DFT results

| formula | space group | system | method | remark | result |
|---|---|---|---|---|---|
| N₂ScTi | P4/mmm | - | rSCAN | - | density of states within about 0.4 eV of the Fermi level 0.284 states/eV per atom |
| InAlNSb | R3m | - | PBEsol | doubtful | density of states within about 0.4 eV of the Fermi level 0.259 states/eV per atom |
| HfN₂W | P-6m2 | - | r2SCAN | - | density of states within about 0.4 eV of the Fermi level 0.276 states/eV per atom |
| Hf₃N₄Zr | Pmmm | neutral carbon in an interstitial position, 32 atoms per supercell | rev-vdW-DF2 | - | density of states within about 0.4 eV of the Fermi level 0.278 states/eV per atom |
| BaBrNNa₂ | P4/mmm | cadmium on the sodium site, doped with 25% cadmium | PBEsol | - | density of states within about 0.4 eV of the Fermi level 0.189 states/eV per atom |
| PdNiSi2 | P21/m | In substituting for Pd, 1 in 8 | LDA | - | density of states within about 0.4 eV of the Fermi level 0.359 states/eV per atom |
| BaPb₆Sr | Fm-3m | - | PBEsol | - | density of states within about 0.4 eV of the Fermi level 0.425 states/eV per atom |
| Fe₃NTi | Pm-3m | - | PBEsol | doubtful | density of states within about 0.4 eV of the Fermi level 0.840 states/eV per atom; spin polarisation near the Fermi level 15.70 %; largest spin moment on one atom 0.502 μB |